## dimerized Si(100)-(2×1) with one terminal Si-H bond per dimer atom, etch step H(g) → H (on the site's neighbour Si), with the surface's Si-Si parted (the first reaction of H• near the Sn-Si back bond of (*Si)2(*SiH)SnH; Sn in place of the reacting Si atom), 1.18 nm² surface cell
r²SCAN+rVV10 results
change in the slab's outward dipole per simulation cell from the unreacted surface to the products before desorption: -0.08 e Å